When the reaction N-H* + SiHMe3 → N-SiMe3* + H2 (first ligand exchange) on β-Si3N4(0001) terminated with 6.0 NH2 and 6.0 NH groups per nm² (1.50 nm² cell) is calculated with HSE06-D3(BJ)//r²SCAN+rVV10 (remark: not checked against measurements), the energy of adsorption of the unreacted species (exothermic taken as negative) is -0.42 eV, the reaction energy from separated reactants to separated products is -0.79 eV, the ΔE (separated reactants → adsorbed products, before desorption) is -0.84 eV and the energy change on desorption of the product molecule (adsorbed → gas) is 0.05 eV. When the reaction ZrCl4 → ZrCl3* + Cl* (dissociative adsorption) on unpassivated a-InGaZnO4 surface (1.16 nm² cell) is calculated with RPBE//r²SCAN+rVV10 (remark: not checked against measurements; one patch of a glass that a learned potential made), the energy of adsorption of the unreacted species (exothermic taken as negative) is -1.52 eV, the E_rxn of the product vs. separated reactants is -1.11 eV and the ΔE_rxn relative to the separated reactants, best site found is -2.05 eV. We ran HSE06-D3(BJ)//r²SCAN+rVV10 on the reaction O-H* + SiMe4 → O-SiMe3* + CH4 (first ligand exchange) on α-cristobalite SiO2(101) with 4.9 single silanols per nm² (1.63 nm² cell) (remark: not checked against measurements) and found that its energy of adsorption of the unreacted species (exothermic taken as negative) is -0.49 eV, its reaction energy from separated reactants to separated products is -1.60 eV, its ΔE (separated reactants → adsorbed products, before desorption) is -1.81 eV and its energy change on desorption of the product molecule (adsorbed → gas) is 0.21 eV. When the etch step *YF2 + HCl(g) → *YF2-Cl + H (on 1 O) (HCl splitting its H-Cl bond) on fluorinated bixbyite Y2O3(111) at 9.3 F/nm² (at a site with one Y that starts bonded to O at 2.20, O at 2.22, O at 2.28, O at 2.33, F at 2.29 and F at 2.38 Å, 1.94 nm² cell) is calculated with r²SCAN+rVV10 (remark: not checked against measurements; the surface has many forms, and lower ones may exist), the adsorption energy of the pre-reaction complex (negative if exothermic) is -0.38 eV and the product energy minus the sum of the isolated reactant energies is -1.68 eV. When the reaction GeH3SiH3(g) + H* → SiH3* + GeH4(g) (exchange with a surface group; the molecule's Si atom gives one of its own H atoms to the leaving group, and takes the surface's) at a surface Ge atom next to Si on 2×1-reconstructed silicon (001) surface passivated with hydrogen (2.36 nm² cell) is calculated with HSE06-D3(BJ)//r²SCAN+rVV10 with a CCSD(T) cluster correction (remark: not checked against measurements), the energy of adsorption of the unreacted species (exothermic taken as negative) is -0.51 eV, the reaction energy from separated reactants to separated products is -0.37 eV, the ΔE (separated reactants → adsorbed products, before desorption) is -0.58 eV and the energy change on desorption of the product molecule (adsorbed → gas) is 0.21 eV. When the reaction SbH3(g) → SbH2* + H* (dissociative adsorption) at the two atoms of the upper terrace's last dimer (bare Si and bare Si) on otherwise hydrogen-terminated Si(001) 2x1 surface with rebonded SB-type steps (4.73 nm² cell) is calculated with RPBE//r²SCAN+rVV10 (remark: not checked against measurements), the precursor-state adsorption energy before reaction (negative = bound) is 0.03 eV and the reaction energy with the separated reactants as the zero of energy, to the product is -2.11 eV. When the ligand transfer O* + POCl3 → O-POCl2* + Cl*, which hands Cl to a top Mo atom (originally bonded to 6 O) on bare (010) face of alpha-phase MoO3 (1.29 nm² cell) is calculated with RPBE//r²SCAN+rVV10 (remark: not checked against measurements; the slab may be too thin), the adsorption energy of the unreacted molecule (negative = exothermic) is 0.35 eV and the reaction energy with the separated reactants as the zero of energy is 1.56 eV. When the reaction Si(OEt)4 → Si(OEt)3* + OEt* (dissociative adsorption) on TiN(100) clean surface (1.16 nm² cell) is calculated with rev-vdW-DF2//r²SCAN+rVV10 (remark: not checked against measurements), the precursor-state adsorption energy before reaction (negative = bound) is -2.29 eV and the reaction energy with the separated reactants as the zero of energy, to the product is -1.66 eV. We ran r²SCAN+rVV10 on the reaction AsH3(g) → AsH2* + H* (dissociative adsorption; AsH2 goes to the Ga atom and H to the As atom) at two bonded surface atoms (bare Ga and bare As) on GaAs (110) (clean surface, in-plane strain +3.0%) (1.44 nm² cell) (remark: not checked against measurements) and found that its precursor-state adsorption energy before reaction (negative = bound) is -0.66 eV and its reaction energy with the separated reactants as the zero of energy, to the product is -0.81 eV. We ran r²SCAN+rVV10 on the reaction InCl3(g) → InCl2* + Cl* (dissociative adsorption; InCl2 goes to the Ge rest atom and Cl to the Ge adatom) at an adatom and the nearest rest atom (bare Ge and bare Ge) on clean Ge(111)-(2×2) with adatoms (1.66 nm² cell) (remark: not checked against measurements) and found that its precursor-state adsorption energy before reaction (negative = bound) is -2.08 eV and its reaction energy with the separated reactants as the zero of energy, to the product is -1.73 eV. When the reaction H2 → H* + H* (dissociative adsorption) on rutile-TiO2(110), adsorbate-free (1.15 nm² cell) is calculated with RPBE//r²SCAN+rVV10 (remark: not checked against measurements; sensitive to the slab's thickness), the precursor-state adsorption energy before reaction (negative = bound) is 0.07 eV. When the ligand transfer O* + TaF5 → O-TaF4* + F*, which hands F to a top In atom (originally bonded to 5 O) on clean bixbyite In2O3(111) (1.78 nm² cell) is calculated with r²SCAN+rVV10 (remark: not checked against measurements), the adsorption energy of the unreacted molecule (negative = exothermic) is -2.88 eV. When the reaction SiH(NMe2)3 → SiH(NMe2)2* + NMe2* (dissociative adsorption) on bare monoclinic HfO2(-111) (1.31 nm² cell) is calculated with r²SCAN+rVV10 (remark: not checked against measurements), the precursor-state adsorption energy before reaction (negative = bound) is -1.98 eV, the reaction energy with the separated reactants as the zero of energy, to the product is -2.16 eV and the ΔE_rxn from the separated reactants to the product, at the most favourable site found is -2.77 eV. We ran r²SCAN+rVV10 on the reaction GeH4(g) → GeH3* + H* (dissociative adsorption; GeH3 goes to the In atom and H to the P atom) at two bonded surface atoms (bare In and bare P) on InP(110) surface without adsorbates (1.47 nm² cell) (remark: not checked against measurements) and found that its precursor-state adsorption energy before reaction (negative = bound) is -0.37 eV, its reaction energy with the separated reactants as the zero of energy, to the product is -0.41 eV and its ΔE_rxn from the separated reactants to the product, at the most favourable site found is -0.84 eV. We ran rev-vdW-DF2//r²SCAN+rVV10 on the reaction O-Ta(NMe2)4* + H2O → O-Ta(NMe2)3(OH)* + HNMe2 (co-reactant's ligand exchange; following O-H* + Ta(NMe2)5 → O-Ta(NMe2)4* + HNMe2; the grafted Ta is bonded to two O of the surface) on hydroxylated monoclinic-phase ZrO2(001) at 7.5 bridging OH per nm² (1.07 nm² cell) (remark: not checked against measurements) and found that its energy of adsorption of the unreacted species (exothermic taken as negative) is -0.63 eV, its reaction energy from separated reactants to separated products is -0.69 eV and its ΔE_rxn (separated reactants → separated products, best site found) is -1.39 eV. We ran r²SCAN+rVV10 on the ligand transfer F* + AlCl(CH3)2 → Cl* + AlF(CH3)2, which hands Cl to a top Ga atom (originally bonded to 5 F; already with 2 Cl in place of as many F) on GaF3(01-12) slab at its fivefold-coordinated site (2.01 nm² cell) (remark: not checked against measurements) and found that its adsorption energy of the unreacted molecule (negative = exothermic) is -2.36 eV. We ran ωB97M-V//r²SCAN+rVV10 on the reaction GaCl3(g) + H* → GaCl2* + HCl(g) (exchange with a surface group; the two bonds swap partners) at a surface Sn atom next to Ge on Ge(001)-2x1:H (2.56 nm² cell) (remark: not checked against measurements) and found that its precursor-state adsorption energy before reaction (negative = bound) is -0.89 eV, its reaction energy from separated reactants to separated products is -0.08 eV, its reaction energy ΔE, separated reactants → adsorbed products (before desorption) is -0.40 eV and its energy needed to release the adsorbed product into the gas phase is 0.32 eV. We ran rev-vdW-DF2//r²SCAN+rVV10 on the reaction O-SnCl3* + H2O → O-SnCl2(OH)* + HCl (co-reactant's ligand exchange; following O-H* + SnCl4 → O-SnCl3* + HCl; the grafted Sn is bonded to one O and one OH of the surface) on wurtzite ZnO(0001) with a bridging hydroxyl coverage of 5.6 OH/nm² (1.08 nm² cell) (remark: not checked against measurements; the polar slab has an unscreened field) and found that its precursor-state adsorption energy before reaction (negative = bound) is -1.30 eV, its reaction energy from separated reactants to separated products is 0.59 eV, its reaction energy ΔE, separated reactants → separated products, at the most favorable site found is 0.14 eV, its reaction energy ΔE, separated reactants → adsorbed products (before desorption) is 0.11 eV and its energy needed to release the adsorbed product into the gas phase is 0.47 eV. We ran r²SCAN+rVV10 on the ligand transfer F* + BCl3 → Cl* + BFCl2, which hands Cl to the added Zn atom (originally bonded to 5 F) on ZnF2(110) slab with one more ZnF2 unit (1.65 nm² cell) (remark: not checked against measurements) and found that its adsorption energy of the unreacted molecule (negative = exothermic) is -1.56 eV, its reaction energy before product desorption, relative to the separated reactants is -1.43 eV and its energy change of reaction at infinite separation of reactants and products, using the lowest-energy form of the surface found is -1.02 eV. When the etch step *GaF + HF(g) → *GaF-F + H (on 1 P) (HF splitting its H-F bond; once the site has reacted with 1 HF) on clean GaP(110) surface (1.25 nm² cell) is calculated with HSE06-D3(BJ)//r²SCAN+rVV10 (remark: not checked against measurements), the adsorption energy of the unreacted molecule (negative = exothermic) is -0.95 eV. When the reaction Ga(CH3)3(g) + H* → Ga(CH3)2* + CH4(g) (exchange with a surface group; the molecule's C atom bonds to the surface group's H atom, and the rest of the molecule stays on the surface) at a surface N atom on H-passivated InN(000-1) (H on three top atoms in four, 1.30 nm² cell) is calculated with r²SCAN+rVV10 (remark: not checked against measurements), the precursor-state adsorption energy before reaction (negative = bound) is -1.87 eV, the reaction energy from separated reactants to separated products is -0.81 eV, the reaction energy ΔE, separated reactants → adsorbed products (before desorption) is -1.01 eV and the energy needed to release the adsorbed product into the gas phase is 0.21 eV. When the reaction O-H* + Mn(EtCp)2 → O-Mn(EtCp)* + EtCpH (first ligand exchange) on α-Al2O3(0001), hydroxylated, 15.3 bridging OH groups/nm² (1.37 nm² cell) is calculated with ωB97M-V//r²SCAN+rVV10 (remark: not checked against measurements; the gas's spin state is unsure), the precursor-state adsorption energy before reaction (negative = bound) is -1.50 eV, the reaction energy from separated reactants to separated products is -0.83 eV, the reaction energy ΔE, separated reactants → separated products, at the most favorable site found is -0.97 eV and the reaction energy ΔE, separated reactants → adsorbed products (before desorption) is -1.64 eV. When the etch step CH2F2(g) → CH2F (on 1 O and 1 Ti) + F (on 1 Ti) (CH2F2 breaking its C-F bond) on bare tetragonal SrTiO3(001), TiO2-ended (1.21 nm² cell) is calculated with RPBE//r²SCAN+rVV10 (remark: not checked against measurements), the adsorption energy of the unreacted molecule (negative = exothermic) is 0.11 eV and the reaction energy with the separated reactants as the zero of energy is -1.40 eV. When the reaction H2O → OH* + H* (dissociative adsorption) on Cu(100) clean surface (1.01 nm² cell) is calculated with rev-vdW-DF2//r²SCAN+rVV10 (remark: not checked against measurements), the precursor-state adsorption energy before reaction (negative = bound) is -0.35 eV, the reaction energy with the separated reactants as the zero of energy, to the product is -0.28 eV and the ΔE_rxn from the separated reactants to the product, at the most favourable site found is -0.36 eV. When the reaction O-H* + TiCl4 → O-TiCl3* + HCl (first ligand exchange) on hydroxylated (0001) surface of hexagonal La2O3 with 10.0 OH groups per nm² (1.20 nm² cell) is calculated with r²SCAN+rVV10 (remark: not checked against measurements; other bonds change too), the precursor-state adsorption energy before reaction (negative = bound) is -3.57 eV. We ran ωB97M-V//r²SCAN+rVV10 on the reaction Zn(C2H5)2(g) + H* → ZnC2H5* + C2H6(g) (exchange with a surface group; the molecule's C atom bonds to the surface group's H atom, and the rest of the molecule stays on the surface) at a surface N adatom on H-covered GaN(0001)-2×2 with N adatoms (1.05 nm² cell) (remark: not checked against measurements) and found that its precursor-state adsorption energy before reaction (negative = bound) is -0.74 eV, its reaction energy from separated reactants to separated products is -0.89 eV, its reaction energy ΔE, separated reactants → adsorbed products (before desorption) is -1.24 eV and its energy needed to release the adsorbed product into the gas phase is 0.35 eV.